RPBE gives a single Co adatom on Fe(100) a shortest adatom–Fe bond length at the global-minimum site of 2.37 angstrom, a zad − z_top(clean) at the lowest-energy site of 1.34 angstrom, a Bader charge q in the most favorable site of -0.28 e and a magnitude of the adatom's Hirshfeld magnetic moment (spin only) at the lowest-energy site of 2.09 μB.